DFT results

When Pd3TeSe5 [R3] is calculated with LAK, the mean density of states in a window of roughly ±0.2 eV centred on EF is 0.383 states/eV per atom. We ran HSE12s+SOC on C4H4GaI3N2 [P-1] ((001) biaxial strain, ε = -0.8%) and found that its calculated direct band gap is 3.183 eV.